{"compound": "sodium aluminum bromide (Na3AlBr6)", "space_group": "Cmc2_1", "method": "HSE06", "computed band gap [eV]": 4.35}
{"compound": "AgSbTe", "space_group": "C2/m", "method": "r²SCAN+rVV10", "plasma frequency [eV]": 4.35, "rms Fermi velocity [×10⁵ m/s]": 7.70, "resistivity times mean free path [×10⁻¹⁶ Ω m²]": 22.1, "lowest plasma frequency [eV]": 2.84, "highest plasma frequency [eV]": 5.03, "resistivity times mean free path along best axis [×10⁻¹⁶ Ω m²]": 17.9}
{"compound": "C10H18CaCl2F2N2O4", "space_group": "P2_1", "method": "HSE06", "computed least direct gap [eV]": 6.25, "computed band gap with spin-orbit coupling [eV]": 6.25}
{"compound": "HoP", "space_group": "Fm-3m", "method": "r2SCAN", "states at the Fermi level [per eV per atom]": 0.080}
{"compound": "intermetallic HfRuAl", "space_group": "P-62m", "method": "r2SCAN", "interband ε2 (0.5 eV)": 61, "interband ε2 (0.75 eV)": 31, "interband ε2 (1 eV)": 32, "interband ε2 (1.25 eV)": 29, "interband ε2 (1.5 eV)": 22, "interband ε2 (2 eV)": 18}
{"compound": "Sr3CaMn3TiO12", "space_group": "Pma2", "method": "r²SCAN+U", "largest spin moment within a sphere [μB]": 2.53, "mean spin splitting in the top 1 eV of filled states [eV]": 0.010, "mean spin splitting in the bottom 1 eV of empty states [eV]": 0.004, "best other order less best altermagnet [meV per magnetic atom]": 0.9}
{"compound": "C11H9ClO4", "space_group": "P2_1", "method": "r²SCAN+rVV10", "formation energy [eV per atom]": -0.28}
{"compound": "barium ruthenium silver nitride (Ba2RuAgN)", "space_group": "P4/mmm", "method": "r²SCAN+rVV10", "mean Bader basin volume (Ba) [Å³]": 26.4, "mean Bader basin volume (Ru) [Å³]": 26.4, "mean Bader basin volume (Ag) [Å³]": 32.4, "mean Bader basin volume (N) [Å³]": 13.1}
{"compound": "Rb2LiRhH6", "space_group": "P-3m1", "method": "r2SCAN", "r2SCAN gap without the coupling [eV]": 3.61}
{"compound": "strontium calcium cobalt nitride (SrCaCoN2)", "space_group": "C2/m", "method": "r2SCAN", "Curie Weiss temperature [K]": -810}
{"compound": "intermetallic HfZn2Ga", "space_group": "P4/mmm", "method": "r2SCAN", "quadrupole coupling size (Zn) [MHz]": 14.6, "highest NQR line (Zn) [MHz]": 4.36, "field gradient Vzz (Ga) [×10²¹ V/m²]": 10.2, "field gradient's asymmetry (Ga)": 0.00, "quadrupole coupling size (Ga) [MHz]": 42.0, "highest NQR line (Ga) [MHz]": 21.0}
{"compound": "Ni6GeB2", "space_group": "Immm", "method": "r2SCAN", "interband ε2 (3 eV)": 9.3, "interband ε2 (5 eV)": 8.1}
{"compound": "cobalt iron sulfide (Co3FeS4)", "space_group": "P-43m", "method": "r2SCAN", "magnetic moment [μB per atom]": 0.38}
{"compound": "Ba2MgAg3In4", "space_group": "P-4m2", "method": "r2SCAN", "nearest neighbours (Ag–In) [Å]": 2.83, "nearest neighbours (Mg–In) [Å]": 2.89, "nearest neighbours (Ba–Ag) [Å]": 3.65}
{"compound": "C14H10BrN3", "space_group": "Cc", "method": "r²SCAN+rVV10", "hole mass (along a) [m_e]": 1.7}
{"compound": "VCl3·6H2O", "space_group": "P2_1/c", "method": "r²SCAN+U+rVV10", "energy above hull [meV/atom]": 0.0, "density [g/cm³]": 1.92}